formula; symmetry; system; theory; E_f [eV]
NiTaWO6; No. 102; neutral oxygen monovacancy, O-rich; r²SCAN; 5.56
RuBe2H6; No. 148; neutral ruthenium monovacancy, Ru-rich; r²SCAN; 2.13
orthorhombic magnesium silicon nitride; -; neutral nitrogen monovacancy, N-rich; r²SCAN; 5.76
K2Os2O9; No. 2; neutral oxygen monovacancy, O-rich; r²SCAN; 0.45